Simulation summary

When hexagonal KF₂H (space group #194) is calculated with QSGW, the calculated Eg^dir is 12.88 eV.
When monoclinic ordered Cs₀.₄Na₀.₆H (space group #12) is calculated with DFT-PBEsol (remark: without LO-TO splitting), the maximum zone-center phonon frequency (no LO-TO splitting) is 809 cm^-1.
We ran LAK on NbTiMo2 (space group F-43m) (on the lattice of NbWMo2) and found that its D(E) averaged from about 0.2 eV below to about 0.2 eV above EF is 1.156 states/eV per atom and its average band velocity magnitude at EF is 4.859 10⁵ m/s.
When orthorhombic AlGa₂NP₂ (space group #44) is calculated with DFT-PBEsol, the isotropic aggregate VP is 6.809 km/s, the vt (polycrystal) is 3.844 km/s and the Debye temperature (elastic) is 499.2 K.
We ran DFT (r2SCAN) on magnesite (MgCO₃) (space group #167) and found that its calculated Eg^dir is 6.305 eV.
When tetragonal YBaSe₂F (space group #123) is calculated with GW (G0W0@r2SCAN), the calculated Eg^dir is 3.337 eV.
When RbCsAg3AuSb2 (space group Cm) is calculated with r2SCAN+SOC, the calculated Eg^dir is 0.986 eV.
We ran M06-SX on monoclinic AlAg₅F₈ (space group #12) and found that its calculated Eg^dir is 2.745 eV.
When tetragonal FeTi₅ (space group #123) is calculated with HSE12s, the D(E) averaged from about 0.2 eV below to about 0.2 eV above EF is 0.837 states/eV per atom.
We ran DFT-PBEsol on orthorhombic V₂WC₃ (space group #38) and found that its calculated bandgap energy is 0.00 eV.
We ran DFT (LDA) on rhombohedral AlZnPSe (space group #160) (remark: without LO-TO splitting) and found that its maximum zone-center phonon frequency (no LO-TO splitting) is 443 cm^-1.
When monoclinic Au₂N₂C₂SO (space group #6) is calculated with rVV10 (remark: without LO-TO splitting), the maximum zone-center phonon frequency (no LO-TO splitting) is 2166 cm^-1.
We ran DFT (r2SCAN) on orthorhombic NiCoPdPt (space group #74) and found that its cell volume per atom is 13.2 A^3/atom.
We ran DFT-PBEsol on monoclinic ordered Sc₂Te₀.₅Se₂.₅ (space group #5) and found that its cell volume per atom is 24.4 A^3/atom.
We ran DFT (r2SCAN) on cubic ordered Ta₃Se₀.₅S₀.₅ (space group #200) and found that its formation energy per atom is 0.03 eV per atom.
When RbH (space group P63/mmc) is calculated with DFT (r2SCAN), the static εr is 6.8.
When tetragonal AuCoSr₄ (space group #123) is calculated with r2SCAN+SOC, the D(E) averaged from about 0.4 eV below to about 0.4 eV above EF is 0.880 states/eV per atom, the largest local spin magnetic moment μ_spin is 1.339 μB and the maximum magnitude of the site-projected orbital moment is 0.059 μB.
When tetragonal Cs₂SiCl₄Br₂ (space group #139) is calculated with hybrid DFT (HSE06), the wavenumber of the lowest-lying optical phonon at the Brillouin zone centre (negative if imaginary) is 36.57 cm^-1.
When cubic Sc₄Ni₃Mg (space group #229) is calculated with DFT (LDA), the formation energy per atom is -0.30 eV per atom.
We ran DFT (r2SCAN) on InGaSSe2 (space group Cc) (-0.5% biaxial strain in the (010) plane) and found that its wavenumber of the lowest-lying optical phonon at the Brillouin zone centre (negative if imaginary) is 50.34 cm^-1, its mean electronic dielectric constant ε∞ is 6.340 and its directionally averaged long-wavelength refractive index is 2.518.
When rhombohedral ScGeSbS₄ (space group #160) is calculated with r2SCAN+rVV10 (remark: without LO-TO splitting), the maximum zone-center phonon frequency (no LO-TO splitting) is 346 cm^-1.
When tetragonal ordered HgSe₀.₁₂₅Te₀.₈₇₅ (space group #111) is calculated with Stillinger-Weber (force field), the cell volume per atom is 33.0 A^3/atom.
When hexagonal ordered Sn₀.₅Ge₀.₅ (space group #187) (-1.5% uniaxial strain parallel to [0001]) is calculated with optB86b-vdW, the D(E) averaged from about 0.2 eV below to about 0.2 eV above EF is 0.048 states/eV per atom.
When GaNb₂C MAX phase ((0001) in-plane biaxial strain of -1.5%) is calculated with MACE-MPA-0 (machine-learned potential) (remark: without LO-TO splitting), the maximum zone-center phonon frequency (no LO-TO splitting) is 530 cm^-1.